Formula & System & Theory & Remark & Result \\
\hline
reconstructed β-Si3N4(0001) without any termination & one impact of a neutral 15 eV Ar atom, incident along the normal, aimed at a point 0.1 Å from the highest atom, which is N, on a line that passes 0.10 Å from N at the top and 1.47 Å from Si 0.6 Å below the top, slab at 0 K, depths below the host's highest atom, negative above it & r²SCAN molecular dynamics & one trajectory, not a mean & kinetic energy of the slab (at 111.8 fs) 4.72 eV; kinetic energy of the slab (at 125.8 fs) 4.16 eV; kinetic energy of the slab (at 139.8 fs) 4.20 eV; kinetic energy of the slab (at 153.8 fs) 3.82 eV; kinetic energy of the slab (at 195.8 fs) 3.02 eV \\
clean W(110) dosed with 14.2 F atoms per nm² & one impact of a neutral 25 eV Ar atom, incident along the normal, aimed at a point 0.1 Å from the middle of the widest gap between the top atoms, on a line that passes 1.92 Å from F 1.6 Å above the top and 1.74 Å from F 1.2 Å above the top, slab at 0 K, depths below the host's highest atom, negative above it & r²SCAN molecular dynamics & one trajectory, not a mean & kinetic energy of the slab (at 1.2 fs) 0.00 eV; kinetic energy of the slab (at 7.1 fs) 0.00 eV; kinetic energy of the slab (at 13 fs) 0.02 eV; kinetic energy of the slab (at 19 fs) 0.32 eV; kinetic energy of the slab (at 26.8 fs) 2.60 eV; kinetic energy of the slab (at 32.8 fs) 5.23 eV \\